Computed values

palladium zinc selenide (Pd₈Zn₂Se) in Immm / r2SCAN / resistivity–mean free path product along the worst axis 20.3 ×10⁻¹⁶ Ω m²
CaNi4Si2 in I4/mcm / r2SCAN / resistivity–mean free path product along the worst axis 20.1 ×10⁻¹⁶ Ω m²
hafnium tin phosphide (Hf₂SnP) in R3m / r2SCAN / resistivity–mean free path product along the worst axis 30.6 ×10⁻¹⁶ Ω m²
Ba-Pd-Cu compound Ba₃Pd₇Cu₂ in R3̄m / r2SCAN / resistivity–mean free path product along the worst axis 72.5 ×10⁻¹⁶ Ω m²
HfTiCAs in P-3m1 / r2SCAN / resistivity–mean free path product along the worst axis 26.6 ×10⁻¹⁶ Ω m²
V-Co-Pt compound VCo₂Pt₃ in Cmmm / r2SCAN / resistivity–mean free path product along the worst axis 12.5 ×10⁻¹⁶ Ω m² / spin polarization of the current 23 %
yttrium gallium antimonide (YGa₂Sb) in P4/mmm / r2SCAN / resistivity–mean free path product along the worst axis 16.4 ×10⁻¹⁶ Ω m²
V-Ru-Rh compound VRuRh in P3m1 / r2SCAN / resistivity–mean free path product along the worst axis 24.1 ×10⁻¹⁶ Ω m² / spin polarization of the current 10 %
copper indium sulfide (Cu₂InS₃) in Fdd2 / r2SCAN / resistivity–mean free path product along the worst axis 37.4 ×10⁻¹⁶ Ω m²
barium nickel germanide (BaNi₂Ge) in Pmmn / r2SCAN / resistivity–mean free path product along the worst axis 92.3 ×10⁻¹⁶ Ω m²
Ag-Al compound AgAl₄ in I4/m / r2SCAN / resistivity–mean free path product along the worst axis 8.31 ×10⁻¹⁶ Ω m²
CuGeTe₄ in C2/m / r2SCAN+rVV10 / resistivity–mean free path product along the worst axis 12.5 ×10⁻¹⁶ Ω m²